DFT results

Q: What does a relaxation time of 10 fs in r²SCAN with spin-orbit coupling give for CuCl [P3_121] (temperature: 600, doping: 21)?
A: The (S²σ)_max for electron doping (CRTA, τ = 10 fs, T = 600 K) is 9.6 μW/(cm K²) and the p-type PF_max (600 K, τ = 10 fs) is 30.2 μW/(cm K²).

Q: What does a relaxation time of 10 fs in r²SCAN with spin-orbit coupling give for Tl2PdCl6 [Fm-3m] (temperature: 600, doping: 21)?
A: The (S²σ)_max for electron doping (CRTA, τ = 10 fs, T = 600 K) is 22.4 μW/(cm K²) and the p-type PF_max (600 K, τ = 10 fs) is 64.8 μW/(cm K²).

Q: What does a relaxation time of 10 fs in r²SCAN with spin-orbit coupling give for KAuTe [Pmma] (temperature: 600, doping: 20)?
A: The (S²σ)_max for electron doping (CRTA, τ = 10 fs, T = 600 K) is 12.7 μW/(cm K²) and the p-type PF_max (600 K, τ = 10 fs) is 36.8 μW/(cm K²).

Task: estimate the a relaxation time of 10 fs in r²SCAN with spin-orbit coupling result for ScSCl [Pmmn] (temperature: 600, doping: 21).
Answer: (S²σ)_max for electron doping (CRTA, τ = 10 fs, T = 600 K) 53.8 μW/(cm K²) and p-type PF_max (600 K, τ = 10 fs) 15.7 μW/(cm K²)

Task: estimate the a relaxation time of 10 fs in r²SCAN with spin-orbit coupling result for CaNd3ON3 [P4/mmm] (temperature: 600, doping: 20).
Answer: (S²σ)_max for electron doping (CRTA, τ = 10 fs, T = 600 K) 10.6 μW/(cm K²) and p-type PF_max (600 K, τ = 10 fs) 64.1 μW/(cm K²)

Q: What does a relaxation time of 10 fs in r²SCAN with spin-orbit coupling give for Tl2SnCl6 [Fm-3m] (temperature: 600, doping: 21)?
A: The (S²σ)_max for electron doping (CRTA, τ = 10 fs, T = 600 K) is 7.3 μW/(cm K²) and the p-type PF_max (600 K, τ = 10 fs) is 63.9 μW/(cm K²).

Q: What does a relaxation time of 10 fs in r²SCAN with spin-orbit coupling give for CaZn2P2 [P-3m1] (temperature: 600, doping: 21)?
A: The (S²σ)_max for electron doping (CRTA, τ = 10 fs, T = 600 K) is 49.5 μW/(cm K²) and the p-type PF_max (600 K, τ = 10 fs) is 25.1 μW/(cm K²).

Q: What does a relaxation time of 10 fs in r²SCAN with spin-orbit coupling give for KNbCl6 [I-4] (temperature: 600, doping: 21)?
A: The (S²σ)_max for electron doping (CRTA, τ = 10 fs, T = 600 K) is 25.4 μW/(cm K²) and the p-type PF_max (600 K, τ = 10 fs) is 21.5 μW/(cm K²).

Task: estimate the a relaxation time of 10 fs in r²SCAN with spin-orbit coupling result for K2NaP [F-43m] (temperature: 600, doping: 21).
Answer: (S²σ)_max for electron doping (CRTA, τ = 10 fs, T = 600 K) 4.8 μW/(cm K²) and p-type PF_max (600 K, τ = 10 fs) 48.8 μW/(cm K²)

Task: estimate the a relaxation time of 10 fs in r²SCAN with spin-orbit coupling result for HgUO4 [R-3m] (temperature: 600, doping: 20).
Answer: (S²σ)_max for electron doping (CRTA, τ = 10 fs, T = 600 K) 21.4 μW/(cm K²) and p-type PF_max (600 K, τ = 10 fs) 51.0 μW/(cm K²)

Task: estimate the a relaxation time of 10 fs in r²SCAN with spin-orbit coupling result for CsNbI6 [F-43m].
Answer: (S²σ)_max for electron doping (CRTA, τ = 10 fs, T = 600 K) 29.2 μW/(cm K²) and p-type PF_max (600 K, τ = 10 fs) 38.5 μW/(cm K²)

Q: What does a relaxation time of 10 fs in r²SCAN with spin-orbit coupling give for Y2GeI2 [R-3m] (temperature: 600, doping: 20)?
A: The (S²σ)_max for electron doping (CRTA, τ = 10 fs, T = 600 K) is 44.4 μW/(cm K²) and the p-type PF_max (600 K, τ = 10 fs) is 15.8 μW/(cm K²).

Q: What does a relaxation time of 10 fs in r²SCAN with spin-orbit coupling give for NdCuOTe [P4/nmm] (temperature: 600, doping: 20)?
A: The (S²σ)_max for electron doping (CRTA, τ = 10 fs, T = 600 K) is 46.6 μW/(cm K²) and the p-type PF_max (600 K, τ = 10 fs) is 17.4 μW/(cm K²).

Q: What does a relaxation time of 10 fs in PBEsol give for Cs3Ag3As2 [R-3m] (temperature: 600, doping: 19)?
A: The (S²σ)_max for electron doping (CRTA, τ = 10 fs, T = 600 K) is 43.2 μW/(cm K²) and the p-type PF_max (600 K, τ = 10 fs) is 28.8 μW/(cm K²).

Task: estimate the Boltzmann transport at a constant relaxation time (r²SCAN's bands fitted to HSE06's, without spin-orbit coupling) result for Na2PtH4 [I4/mmm] (temperature: 600, bands: hse06, doping: 21).
Answer: (S²σ)_max for electron doping (CRTA, τ = 10 fs, T = 600 K) 9.0 μW/(cm K²), (S²σ)_max for electron doping along the highest-PF axis (CRTA, τ = 10 fs, T = 600 K) 12.4 μW/(cm K²), ratio of the maximum n-type power factor along the best axis to the worst-axis power factor at the same carrier concentration and 600 K 1.7, thermopower at 600 K for hole doping of 10²¹ cm⁻³ within the constant scattering time approximation 195 μV K⁻¹, m*_cond (p = 10²¹ cm⁻³, T = 600 K) 3.54 m₀ and Nv*K* (p = 10²¹ cm⁻³, T = 600 K) 1.5

Q: What does a relaxation time of 10 fs in r²SCAN with spin-orbit coupling give for SmH3 [I4/mmm] (temperature: 600, doping: 20)?
A: The (S²σ)_max for electron doping (CRTA, τ = 10 fs, T = 600 K) is 58.0 μW/(cm K²) and the p-type PF_max (600 K, τ = 10 fs) is 22.8 μW/(cm K²).

Q: What does a relaxation time of 10 fs in r²SCAN with spin-orbit coupling give for NiHfS2 [P63mc] (temperature: 600, doping: 21)?
A: The (S²σ)_max for electron doping (CRTA, τ = 10 fs, T = 600 K) is 65.0 μW/(cm K²) and the p-type PF_max (600 K, τ = 10 fs) is 11.5 μW/(cm K²).

Q: What does a relaxation time of 10 fs in r²SCAN with spin-orbit coupling give for YAlH6 [R-3m] (temperature: 600, doping: 21)?
A: The (S²σ)_max for electron doping (CRTA, τ = 10 fs, T = 600 K) is 48.1 μW/(cm K²) and the p-type PF_max (600 K, τ = 10 fs) is 97.5 μW/(cm K²).

Task: estimate the a relaxation time of 10 fs in r²SCAN with spin-orbit coupling result for Li3TlTiSe4 [R3m] (temperature: 600, doping: 21).
Answer: (S²σ)_max for electron doping (CRTA, τ = 10 fs, T = 600 K) 29.7 μW/(cm K²) and p-type PF_max (600 K, τ = 10 fs) 37.0 μW/(cm K²)

Q: What does a relaxation time of 10 fs in r²SCAN with spin-orbit coupling give for PdBr2 [Pnnm] (temperature: 600, doping: 21)?
A: The (S²σ)_max for electron doping (CRTA, τ = 10 fs, T = 600 K) is 79.2 μW/(cm K²) and the p-type PF_max (600 K, τ = 10 fs) is 15.9 μW/(cm K²).

Task: estimate the a relaxation time of 10 fs in r²SCAN with spin-orbit coupling result for berndtite (SnS2) [P-3m1] (temperature: 600, doping: 20).
Answer: (S²σ)_max for electron doping (CRTA, τ = 10 fs, T = 600 K) 54.9 μW/(cm K²) and p-type PF_max (600 K, τ = 10 fs) 91.6 μW/(cm K²)

Task: estimate the a relaxation time of 10 fs in r²SCAN with spin-orbit coupling result for RbAuTe [Pmma] (temperature: 600, doping: 20).
Answer: (S²σ)_max for electron doping (CRTA, τ = 10 fs, T = 600 K) 10.9 μW/(cm K²) and p-type PF_max (600 K, τ = 10 fs) 30.2 μW/(cm K²)

Q: What does a relaxation time of 10 fs in r²SCAN with spin-orbit coupling give for UOI4 [I4/m]?
A: The (S²σ)_max for electron doping (CRTA, τ = 10 fs, T = 600 K) is 3.9 μW/(cm K²) and the p-type PF_max (600 K, τ = 10 fs) is 10.0 μW/(cm K²).

Task: estimate the a relaxation time of 10 fs in r²SCAN with spin-orbit coupling result for NdZnAsO [P4/nmm].
Answer: (S²σ)_max for electron doping (CRTA, τ = 10 fs, T = 600 K) 13.7 μW/(cm K²) and p-type PF_max (600 K, τ = 10 fs) 34.7 μW/(cm K²)